Calculated properties

Sc2InN3 (#71) by PET-OMAD-S (machine-learned potential) => ΔEf -1.30 eV/atom
ordered NbOI1.5Br0.5 (#1) by r²SCAN+D3(BJ) => ΔEf -1.70 eV/atom
double perovskite Ba2ScNbO6 by hybrid DFT (HSE06) (remark: doubtful: it includes the strain energy of another functional's geometry) => ΔEf -3.30 eV/atom
Ca2Pd3Si (#166) by DFT-LDA => ΔEf -0.86 eV/atom
La2P (#141) by DFT (r2SCAN) => ΔEf -1.10 eV/atom
TiTaMnNi (#216) by DFT (r2SCAN) => ΔEf -0.16 eV/atom
Zr6ScGa2C3 (#12) by r²SCAN+D3(BJ)-ATM => ΔEf -0.70 eV/atom
SrAu5 (#216) by AM05 (remark: doubtful: it includes the strain energy of another functional's geometry) => ΔEf -0.37 eV/atom
V4Pt (R-3m) by r²SCAN+SOC => ΔEf -0.33 eV/atom
BaPtF (#166) by DFT (PBEsol) => ΔEf -2.24 eV/atom
ordered Al0.25In0.75Se (#221) by PET-OMat-S (machine-learned potential) => ΔEf -0.40 eV/atom
CdScS2 (#166) by DFT-LDA => ΔEf -1.33 eV/atom
ordered In0.625Al0.25Ga0.125N (#8) by DFT (r2SCAN) => ΔEf -0.48 eV/atom
In3AlN3Sb (#8) by MS-B86bl => ΔEf 0.13 eV/atom
YNi2In4 (#139) by DFT (PBEsol) => ΔEf -0.09 eV/atom
Zr4CN3 (#6) by DFT (r2SCAN) => ΔEf -1.39 eV/atom
Pb4At5I3 (Cm) by r²SCAN+rVV10 => ΔEf -0.90 eV/atom
ordered RbBr0.2I0.8 (#139) by DFT (r2SCAN) => ΔEf -1.89 eV/atom
ordered Sc2Hf0.5Zr0.5Co3 (#139) by SevenNet-0 (machine-learned potential) => ΔEf -0.40 eV/atom
Mg4ZnS5 (R3m) by r²SCAN+D4 (remark: doubtful: it includes the strain energy of another functional's geometry) => ΔEf -1.57 eV/atom
CdZn4S4Te (R3m) by optB88-vdW (remark: doubtful: it includes the strain energy of another functional's geometry) => ΔEf -0.75 eV/atom
TiZrC (#156) by DFT (r2SCAN) => ΔEf -0.69 eV/atom
ordered ZrSe0.5S0.5 (#74) by hybrid DFT (HSE06) => ΔEf -1.48 eV/atom
Ti6Au4InPb (#139) by DFT (r2SCAN) (remark: doubtful: the cells may be in different spin or electronic states, so their differences needn't come from the stated change) => ΔEf -0.28 eV/atom